DFT results

Calculations on neutral antisite Te on the Al sublattice (Te_Al) in monoclinic CsAlTe3 (P21/c, no. 14) (40-atom simulation cell) with r2SCAN meta-GGA yield a total magnetization of the cell of 1.005 μ_B and a maximum atom-resolved spin moment of 0.185 μ_B. With r2SCAN+D3(BJ)-ATM, we obtain for Se incorporated on the Br sublattice (Se_Br) in orthorhombic NbBr2I2 (Immm, no. 71) (on 1 of 12 sublattice sites) a total magnetization of the cell of 1 μ_B and a maximum atom-resolved spin moment of 0.544 μ_B. With DFT-LDA, we obtain for a neutral Cu interstitial defect (Cu_i) in trigonal Zn3In2Se6 (P3m1, no. 156) (33-atom simulation cell) (remark: doubtful) a total magnetization of the cell of 0.000 μ_B and a maximum atom-resolved spin moment of 0.000 μ_B. With MS1, we obtain for Cl incorporated on the O sublattice (Cl_O) (site 3 of 4) in beta-Gd2Mo3O12 (P-421m, no. 113) (on 1 of 24 sublattice sites) (remark: doubtful) a total magnetization of the cell of 27 μ_B and a maximum atom-resolved spin moment of 6.817 μ_B.